At the PBE0-D3(BJ) level, the gas-phase reaction [YF3]2 → 2 YF3 (remark: not checked against measurements) shows a reaction enthalpy for dissociation at 298 K of 244.6 kJ mol⁻¹ and a ΔS(298 K, 1 bar) for the reaction of 171 J/(mol K).
At the DFT (PBEsol) level, strontium-doped tetragonal Hf$_{0.25}$Zr$_{0.75}$O$_2$ (space group P42/nmc) with Sr on 3.12% of its cation sites and compensating vacancies on 1.56% of its O sites (stress-free, one quasi-random Zr24Hf7SrO63 cell) (remark: not checked against measurements; the tetragonal cell is distorted, and is tetragonal only on average) shows an average ion-clamped dielectric constant ε$_∞$ of 5.42.
At the DFT-LDA level, aluminum-doped HfO$_2$ in the polar Pca2_1 phase, Al on 12.5% of cation sites with compensating V_O on 3.12% of O sites ((001) film at 0% biaxial strain, one quasi-random Hf28Al4O62 cell) (remark: not checked against measurements; a more distorted form of the stress-free polar phase is lower) shows a unit-cell edge length a of 5.182 angstrom, a lattice parameter b of 4.937 angstrom and a cell parameter c of 4.979 angstrom.
According to DFT (PBEsol), polar orthorhombic (Pca21) ZrO$_2$ with Ba on 6.25% of the cation sites and W on 6.25% of the cation sites (stress-free, one quasi-random Zr28Ba2W2O64 cell) (remark: not checked against measurements) has an average ion-clamped dielectric constant ε$_∞$ of 5.57.
At the rev-vdW-DF2//r²SCAN+rVV10 level, the reaction AlCl3* + NH3(g) → AlCl3(NH3)* at a top Al atom (originally bonded to 3 O) on α-Al$_2$O$_3$ (0001), clean surface (1.37 nm² cell) (remark: not checked against measurements; a state may be metastable) shows a reaction energy for uptake of the ligand of 1.03 eV.
According to rev-vdW-DF2, the elementary step HCOOH* → HCOO* + H* on Cl-covered Mo(110) with 5.3 preadsorbed Cl atoms per nm² (1.12 nm² cell) (remark: this method missed its lab check on clean surfaces' barriers; the layer rearranges into a higher form than its reference, and a lower one may exist; the barrier may be too high, as the path starts above the reactants' lowest state) has an E$_a$ from the adsorbed reactant of 0.57 eV and an activation energy of the reverse reaction from the separately adsorbed products of 1.84 eV.
According to PBE0-D3(BJ)/SMD//B3LYP-D4, the reaction H$_2$O + GeH$_2$(SiH$_3$)$_2$ → H$_2$ + GeH(OH)(SiH$_3$)$_2$ in aqueous solution (undissociated molecules at 1 mol/L in pure water, no explicit solvent) (remark: checked against only a few measurements) has a reaction free energy at 25 °C of 16.5 kJ mol⁻¹.
At the ωB97M-V//ωB97X-D3(BJ) level, the gas-phase dissociation ZrEtCl⁻ → ZrEt + Cl⁻ (remark: not checked against measurements; a ground state's spin is unsure) shows a D(0 K) of 2.56 eV.